According to HSE06, monoclinic BiRb<sub>3</sub>F<sub>7</sub> (Cm) has a calculated E<sub>gap</sub> of 1.4 eV.
At the r2SCAN level, Ba3NpRe2N8 (P-3m1) shows a calculated E<sub>gap</sub> of 0.9 eV.